Computed values

WC gives intermetallic PtPdHgIn [No. 47] a N(E) within ~0.2 eV of E_F of 0.434 states/eV per atom and a mean Fermi velocity ⟨v_F⟩ of 6.800 10⁵ m/s. r2SCAN+rVV10 predicts that HfTaSe₄ (hafnium tantalum selenide) [No. 12] has a N(E) within ~0.2 eV of E_F of 0.347 states/eV per atom. r²SCAN gives intermetallic AgPtAu₆ [No. 139] ((110) biaxial strain, ε = +1.5%) (remark: doubtful) a N(E) within ~0.2 eV of E_F of 0.289 states/eV per atom and an E_strained − E_unstrained of 2.583 meV per atom. MN15-L gives Mg2NbO3 [P-3m1] (on the lattice of Mg2VO3) a N(E) within ~0.2 eV of E_F of 0.150 states/eV per atom. HSE06 gives intermetallic PtNi₇ [No. 187] ((0001) biaxial strain, ε = +2.4%) (remark: doubtful: the cells may be in different spin or electronic states, so their differences needn't come from the stated change) a N(E) within ~0.2 eV of E_F of 0.449 states/eV per atom, a spin polarisation of the electronic states near the Fermi level of -57.91 % and a largest atomic spin magnetic moment of 1.066 μ_B. HSE06 gives intermetallic MgPd₆Ga [No. 123] (remark: doubtful: the k-mesh, or the interpolation on it, may be too coarse) a N(E) within ~0.2 eV of E_F of 0.623 states/eV per atom, a polycrystalline shear modulus in the Voigt-Reuss-Hill approximation of 37.88 GPa, a Young's modulus E in the Hill approximation of 104.7 GPa, a second-order elastic constant C11 of 171.7 GPa, a second-order elastic constant C12 of 129.9 GPa and a second-order elastic constant C13 of 140.8 GPa. optB88-vdW gives Mn₆Bi₂P (manganese bismuth phosphide) [No. 189] (opposite spins on successive (0001) layers) a N(E) within ~0.2 eV of E_F of 1.092 states/eV per atom, a spin polarisation of the electronic states near the Fermi level of -19.79 % and a largest atomic spin magnetic moment of 3.089 μ_B. LDA gives intermetallic Y₄Pt₃Ga [No. 25] ((001) biaxial strain, ε = +2%) a N(E) within ~0.2 eV of E_F of 0.660 states/eV per atom. r²SCAN predicts that intermetallic RhIrAl [No. 69] (constrained to the RhCoAl lattice) has a N(E) within ~0.2 eV of E_F of 0.593 states/eV per atom. WC gives NbAlMo6 [P4/mmm] (+4.5% biaxial strain in the (001) plane) a N(E) within ~0.2 eV of E_F of 1.086 states/eV per atom. GGA-PBEsol predicts that intermetallic Nb₃W₅ [No. 229] ((001) biaxial strain, ε = -3.6%) has a N(E) within ~0.2 eV of E_F of 0.447 states/eV per atom, an E_strained − E_unstrained of 65.25 meV per atom and a mean biaxial stress (tension positive) of -18.55 GPa. HSE06 gives Zn₃CuSe₄ (zinc copper selenide) [No. 215] (remark: doubtful: the average over energy may be far from the value at the Fermi level itself, and can even change the other way) a N(E) within ~0.2 eV of E_F of 0.403 states/eV per atom. r2SCAN+rVV10 predicts that Ba₂TiNbO₆ (barium titanium niobium oxide) [No. 123] (shear strain of +1.12% between the [100] and [001] directions) has a N(E) within ~0.2 eV of E_F of 0.212 states/eV per atom. GGA-PBEsol gives SbS₂H [No. 160] a N(E) within ~0.2 eV of E_F of 0.660 states/eV per atom and a mean Fermi velocity ⟨v_F⟩ of 4.451 10⁵ m/s. LDA gives intermetallic CoCuAl₄ [No. 12] a N(E) within ~0.2 eV of E_F of 0.316 states/eV per atom. GGA-PBEsol gives Ta2C [I4/mcm] a N(E) within ~0.2 eV of E_F of 0.449 states/eV per atom. r²SCAN gives ordered Nb₃In₀.₅Ga₀.₅ [No. 200] (ε = +2.4% along [111], all other strain components zero) (remark: doubtful: the cells may differ in a second way, such as a distortion that only some of them made, so their differences needn't come from the stated change) a N(E) within ~0.2 eV of E_F of 1.292 states/eV per atom and an E_strained − E_unstrained of 3.445 meV per atom. GGA-PBEsol gives beta-W-type InNb₃ a N(E) within ~0.2 eV of E_F of 1.557 states/eV per atom. GGA-PBEsol gives In₂Co₂Rh₄BC [No. 139] a N(E) within ~0.2 eV of E_F of 0.591 states/eV per atom, a spin polarisation of the electronic states near the Fermi level of -37.79 %, a polycrystalline shear modulus in the Voigt-Reuss-Hill approximation of 97.72 GPa, a Young's modulus E in the Hill approximation of 256.0 GPa, a second-order elastic constant C11 of 343.3 GPa and a second-order elastic constant C12 of 207.7 GPa. BEEF-vdW gives intermetallic YNi₂Ga₂ [No. 70] a N(E) within ~0.2 eV of E_F of 0.731 states/eV per atom. r2SCAN-L predicts that intermetallic AuCu [No. 221] (constrained to the PdCu lattice) has a N(E) within ~0.2 eV of E_F of 0.284 states/eV per atom and a mean Fermi velocity ⟨v_F⟩ of 11.37 10⁵ m/s. r2SCAN+rVV10 gives WHfTe₄ (tungsten hafnium telluride) [No. 8] (constrained to the WVTe₄ lattice) a N(E) within ~0.2 eV of E_F of 0.547 states/eV per atom. GGA-PBEsol predicts that intermetallic NiPd₂Sn₄ [No. 8] has a N(E) within ~0.2 eV of E_F of 0.374 states/eV per atom. HSEsol predicts that intermetallic Zr₂PdAu₃Al₂ [No. 156] has a N(E) within ~0.2 eV of E_F of 0.340 states/eV per atom. OFR2 predicts that Ba2IrO4 [I4/mmm] (+1.6% biaxial strain in the (100) plane, other dimensions held) has a N(E) within ~0.2 eV of E_F of 0.562 states/eV per atom. GGA-PBEsol gives BaPbCoGe₂ (barium lead cobalt germanide) [No. 107] (constrained to the BaPbRhGe₂ lattice) a N(E) within ~0.2 eV of E_F of 0.592 states/eV per atom. GGA-PBEsol gives intermetallic Co₄Pd₅Ni [No. 10] a N(E) within ~0.2 eV of E_F of 1.198 states/eV per atom, a spin polarisation of the electronic states near the Fermi level of -73.20 % and a largest atomic spin magnetic moment of 1.887 μ_B. LDA gives intermetallic WMoRuCu [No. 25] (7.5 GPa) a N(E) within ~0.2 eV of E_F of 0.731 states/eV per atom and a mean Fermi velocity ⟨v_F⟩ of 4.040 10⁵ m/s. GGA-PBEsol gives intermetallic TiCoNi [No. 107] (7.5 GPa) a N(E) within ~0.2 eV of E_F of 1.080 states/eV per atom, a mean Fermi velocity ⟨v_F⟩ of 1.682 10⁵ m/s, a spin polarisation of the electronic states near the Fermi level of -31.15 % and a largest atomic spin magnetic moment of 0.717 μ_B. WC gives Ba₂TiPbO₆ (barium titanium lead oxide) [No. 123] a N(E) within ~0.2 eV of E_F of 0.178 states/eV per atom. TM predicts that intermetallic MgZrPd₂ [No. 194] has a N(E) within ~0.2 eV of E_F of 0.658 states/eV per atom and a relative energy vs. the Fm-3m polymorph of 54.26 meV per atom. optPBE-vdW predicts that Hf₂CoNiSi₄ (hafnium cobalt nickel silicide) [No. 6] (constrained to the Ti₂CoNiSi₄ lattice) has a N(E) within ~0.2 eV of E_F of 0.308 states/eV per atom.